First-principles data

According to ωB97M-V/SMD//B3LYP-D4, the breaking of the In-O bond in a cluster model of In2O3, InF2(H2O)-OIn(OH)2(H2O), on reaction with HCl in the aqueous phase (with 3 extra waters treated explicitly, 1 mol L⁻¹ preassembled etchant, metal first coordinates the incoming group) (remark: this method missed its lab check; includes the metal's uptake of water; the metal may hold too few waters; forms with a further bridge, which can be much lower, were left out) has a ΔG of the reactant complex vs. separated reactants (25 °C) of -117.9 kJ mol⁻¹, a relative Gibbs energy of TS1 (In-Cl formation, 25 °C, separated reactants taken as zero) of -70.7 kJ mol⁻¹, a Gibbs energy with respect to the infinitely separated reactants of the intermediate with the bond intact and a new group other than water coordinated to the metal at 25 °C of -128.6 kJ mol⁻¹, a free energy of the second transition state (In–O bond breaking) relative to the isolated reactants at 25 °C of -75.1 kJ mol⁻¹ and a relative Gibbs energy of the post-reaction complex (25 °C, separated reactants as zero) of -81.8 kJ mol⁻¹. At the PBE0-D3(BJ)/SMD//B3LYP-D4 level, the aqueous oxidation of the Si-H bond of Si(BH3⁻)(SiH3)(OH)-H (a cluster model of silicon with boron) by HO2⁻ (explicit solvation by 3 extra waters, 1 molar etchant, oxidation in more than one elementary step) (remark: this method missed its lab check; continuum solvation is poor at so high a charge) shows a ΔG of the reactant complex vs. separated reactants (25 °C) of 14.3 kJ mol⁻¹, a relative Gibbs energy of TS1 (Si-O formation, 25 °C, separated reactants taken as zero) of 47.5 kJ mol⁻¹, a ΔG(INT) vs. separated reactants (adduct, 25 °C) of 44.4 kJ mol⁻¹, a Gibbs free energy change from the separate reactants to transition state 2 (O–H bond formation, Si–H and O–O bond rupture, H transfer) at 25 °C of 84.5 kJ mol⁻¹ and a relative Gibbs energy of the post-reaction complex (25 °C, separated reactants as zero) of -418.4 kJ mol⁻¹. According to ωB97M-V/C-PCM//B3LYP-D4, the breaking of the Sn-O bond in a cluster model of SnO2, Sn(OH)2F-OSn(OH)3, on reaction with HF in the aqueous phase (3 additional explicit water molecules, 1 M etchant, pathway in which the metal first binds the incoming group) (remark: this method missed its lab check; includes the metal's uptake of water; the metal may hold too few waters; forms with a further bridge, which can be much lower, were left out) has a ΔG of the reactant complex vs. separated reactants (25 °C) of -96.4 kJ mol⁻¹, a Gibbs free energy of the first transition state (Sn-F bond formation and 2 H transfers) relative to the separated reactants at 25 °C of -75.5 kJ mol⁻¹, a Gibbs energy with respect to the infinitely separated reactants of the intermediate with the bond intact and a new group other than water coordinated to the metal at 25 °C of -129.9 kJ mol⁻¹ and a relative Gibbs energy of the post-reaction complex (25 °C, separated reactants as zero) of -109.3 kJ mol⁻¹. According to r²SCAN-D4/SMD//B3LYP-D4, the Zr–N bond-breaking step in wet etching of surface-oxidized zirconium nitride by aqueous H2O2 (Zr(OH)3-NHZr(OH)3 cluster, no O–O scission) (3 additional explicit water molecules, 1 M etchant, pathway in which the metal first binds the incoming group) (remark: this method missed its lab check; includes the metal's uptake of water; the metal may hold too few waters; forms with a further bridge, which can be much lower, were left out) has a ΔG of the reactant complex vs. separated reactants (25 °C) of -127.6 kJ mol⁻¹, a G_rel of the 1st intermediate (intact bond, new metal-bound group other than H2O, T = 25 °C, referenced to separated reactants) of -140.5 kJ mol⁻¹, a free energy at 25 °C of the second activated complex (2 hydrogen transfers) relative to the sum of the individual reactant free energies of -99.9 kJ mol⁻¹, a Gibbs free energy of the second intermediate (bond intact, new non-water ligand on the metal) relative to the separated reactants at 25 °C of -160.1 kJ mol⁻¹, a G(INT3) − G(separated reactants) at 25 °C with the bond intact and a new non-water group bound to the metal of -162.1 kJ mol⁻¹ and a relative Gibbs energy of the post-reaction complex (25 °C, separated reactants as zero) of -205.7 kJ mol⁻¹. At the LC-ωPBE-D3(BJ)/SMD//B3LYP-D4 level, the oxidation of the Ge–H bond in the SiGe cluster model GeH(SiH3)(OH)–H by HO2⁻ in water (explicit solvation by 3 extra waters, 1 molar etchant, oxidation in more than one elementary step) (remark: this method missed its lab check) shows a ΔG of the reactant complex vs. separated reactants (25 °C) of 11.8 kJ mol⁻¹, a ΔG(INT) vs. separated reactants (adduct, 25 °C) of 22.5 kJ mol⁻¹, a G_rel of TS2 (H–O formation, Ge–H and O–O scission, 25 °C, zero at isolated reactants) of 138.5 kJ mol⁻¹ and a relative Gibbs energy of the post-reaction complex (25 °C, separated reactants as zero) of -367.3 kJ mol⁻¹. At the LC-ωPBE-D3(BJ)/SMD//B3LYP-D4 level, acid hydrolysis of the Si–N bond in the silicon nitride cluster model Si(NH2)2(OH)-N(SiH3)2 by H3O⁺ in aqueous solution (with 3 extra explicit water molecules and 1 M etchant, via an associative route) (remark: this method missed its lab check) shows a ΔG of the reactant complex vs. separated reactants (25 °C) of -12.1 kJ mol⁻¹, a relative Gibbs energy of TS1 (Si-O formation, 25 °C, separated reactants taken as zero) of 6.5 kJ mol⁻¹, a relative Gibbs energy of intermediate 1 (adduct, 25 °C, separated reactants = 0) of -15.2 kJ mol⁻¹, a free energy at 25 °C of the second activated complex (3 hydrogen transfers) relative to the sum of the individual reactant free energies of 9.9 kJ mol⁻¹, a free energy of intermediate 2 (an adduct) with respect to the isolated reactants at 25 °C of -65.1 kJ mol⁻¹ and a free energy of the Si–O bond-forming transition state TS3 relative to the isolated reactants at 25 °C of -30.9 kJ mol⁻¹. According to ωB97M-V/SMD//B3LYP-D4, Si-N bond breaking by OH⁻ (aqueous, SiO_xN_y cluster model Si(OSiH3)2(NH2)-NHSiH3) (with 3 extra explicit water molecules and 1 M etchant, via an associative route) (remark: this method missed its lab check) has a ΔG of the reactant complex vs. separated reactants (25 °C) of 32.7 kJ mol⁻¹, a relative Gibbs energy of TS1 (Si-O formation, 25 °C, separated reactants taken as zero) of 48.4 kJ mol⁻¹, a relative Gibbs energy of intermediate 1 (adduct, 25 °C, separated reactants = 0) of 9.8 kJ mol⁻¹, a relative free energy of the second transition structure (H transfer) at 25 °C, with the sum of the isolated reactants set to zero of 44.2 kJ mol⁻¹, a free energy of intermediate 2 (an adduct) with respect to the isolated reactants at 25 °C of 37.4 kJ mol⁻¹ and a free energy of the third transition state (Si-N bond breaking) with respect to the isolated reactants at 25 °C of 38.7 kJ mol⁻¹. At the LC-ωPBE-D3(BJ)/SMD//B3LYP-D4 level, Si–O scission by 2 HF(aq) in the Si(OSiH3)F2-OSiH3 cluster representing SiO2 (3 more waters included explicitly, 1 mol dm⁻³ etchant with its components already associated, proceeds associatively) (remark: this method missed its lab check) shows a ΔG of the reactant complex vs. separated reactants (25 °C) of 34.9 kJ mol⁻¹, a relative Gibbs energy of TS1 (Si-F formation, 25 °C, separated reactants taken as zero) of 47.5 kJ mol⁻¹, a relative Gibbs energy of intermediate 1 (adduct, 25 °C, separated reactants = 0) of 35.5 kJ mol⁻¹, a free energy of intermediate 2 (an adduct) with respect to the isolated reactants at 25 °C of 42.7 kJ mol⁻¹, a free energy of the third transition state (Si-O bond breaking) with respect to the isolated reactants at 25 °C of 55.6 kJ mol⁻¹ and a relative Gibbs energy of the post-reaction complex (25 °C, separated reactants as zero) of 19.5 kJ mol⁻¹.